Calculated properties

When an In atom (with a share of the trapped electrons; neighbours O at 2.08, 2.16, 2.24 and 2.33 Å; nearest metal In at 2.91 Å; 1.9 Å from the defect) at an O vacancy with one H 2.5 Å away (charge -1; as H on metal; the missing O was bonded to 2 In, 1 Ga and 1 Zn; the metals nearest to the vacant site are In at 1.8 Å, In at 1.9 Å, Ga at 2.3 Å, Zn at 2.5 Å and Zn at 3.7 Å) in non-crystalline In–Ga–Zn oxide with [In]:[Ga]:[Zn] = 1:3:2 is calculated with DFT (r2SCAN) (remark: a learned potential made the glass; metals trap two of the electrons, and in HSE06 such forms are almost never as stable as charge +1), the change in atomic-sphere s occupancy Δn_s (same atom, with the defect minus without) is 0.07.
We ran LAK on r²SCAN geometries on AlSb:Mg (F-43m, N_Mg = 2.7×10²⁰ cm⁻³, 1.56% of Al sites) (neutral dopants in a periodic supercell, lattice constants fixed at the undoped r2SCAN+rVV10 values, without SOC) (remark: not checked against measurements) and found that its Fermi velocity relative to that of the undoped band, corrected for supercell zone folding is 0.94, its unfolded spectral weight at the Fermi level is 90 %, its Mg contribution to the band at the Fermi level is 0.5 % and its contribution of the replaced host atom to the band at the Fermi surface before doping is 0.2 %.